Computed values

stannite Cu2CdSiTe4 (#121) by PET-OMat-S (machine-learned potential) → enthalpy of formation -0.18 eV/atom
rhombohedral HgCd5S4Te2 (#146) by HISS → theoretical E_g^dir 1.469 eV, harmonic mean of the directional hole effective masses 0.358 m_0, Voigt–Reuss–Hill shear modulus 17.92 GPa, VRH Young's modulus 48.45 GPa, C11 79.43 GPa, C12 44.25 GPa
rhombohedral In5B2NSb6 (#160) by LDA → DOS near E_F (about ±0.4 eV) 0.228 states/eV per atom
Hf3ZrO (Pm-3m) by WC+SOC → DOS near E_F (about ±0.2 eV) 0.727 states/eV per atom
cubic NiLa3O (#221) by SCAN → V/N 24.1 Å^3/atom
Heusler VNi2Sn by PBEsol → frequency of the lowest Γ-point optical mode (negative values denote imaginary frequencies) 122.6 cm⁻¹
monoclinic Li2Pb2Se3 (#12) by PBEsol (remark: doubtful) → average high-frequency dielectric constant 10.53, long-wavelength refractive index n_∞ averaged over polarisation directions 3.245
CaIn2Te4 (I4/m) by r2SCAN → V/N 37.9 Å^3/atom
tetragonal ordered KMgSb0.5P0.5 (#99), superlattice with 1/1 periodicity by r²SCAN+rVV10 → CBM effective mass 0.25 m_0
MnC4 (Pnnm), on the lattice of MnB4 by PBEsol → DOS near E_F (about ±0.2 eV) 0.435 states/eV per atom, spin polarization near E_F 20.85 %, largest local magnetic moment (spin contribution) 0.770 Bohr magnetons
tetragonal Ra4SrO5 (#87), constrained to the Ba4SrO5 lattice by PBEsol (remark: without LO-TO splitting) → highest optical phonon frequency at Γ 327 cm⁻¹
orthorhombic NiB2 (#59) by HISS → DOS near E_F (about ±0.2 eV) 0.188 states/eV per atom